Ba3CrTi2O9 (C2/m); r2SCAN+U and HSE06 (remark: has imaginary modes); electronic permittivity: 5.85; refractive index: 2.42; birefringence: 0.114; reflectance below the gap: 0.172; electronic polarisability: 27.8 Å³ per formula unit; highest polar longitudinal frequency: 742 cm-1
Na3RhCl6 (P-31c); DFT-r2SCAN; rms displacement along one axis at 0 K (Na): 0.075 Å; rms displacement along one axis at 0 K (Rh): 0.041 Å; rms displacement along one axis at 0 K (Cl): 0.063 Å
YPS (Pnma); HSE06+SOC; undoped Seebeck coefficient (a, 600 K): -668 μV/K; undoped Seebeck coefficient (a, 900 K): -500 μV/K; undoped Seebeck coefficient (b, 600 K): -171 μV/K; undoped Seebeck coefficient (b, 900 K): -136 μV/K; undoped Seebeck coefficient (c, 600 K): 675 μV/K; undoped Seebeck coefficient (c, 900 K): 291 μV/K
CsTlO2 (R-3m), temp. 300 K; DFT-r2SCAN; frequency below which heat is carried (50%): 65 cm-1; frequency below which heat is carried (90%): 136 cm-1